First-principles data

crystal  symmetry  system  method  interatomic distance of the most elongated Al-N neighbor pair at 0% average linear strain [Å]  interatomic distance of the most elongated Al-N neighbor pair at 0.8% average linear strain [Å]  interatomic distance of the most elongated Al-N neighbor pair at 2% average linear strain [Å]  interatomic distance of the most elongated Al-N neighbor pair at 4% average linear strain [Å]  interatomic distance of the most elongated Al-N neighbor pair at 6% average linear strain [Å]  interatomic distance of the most elongated Al-N neighbor pair at 8% average linear strain [Å]
AlN  P63mc  wurtzite structure, in hydrostatic tension  r2SCAN  1.899  1.914  1.936  1.974  2.013  2.052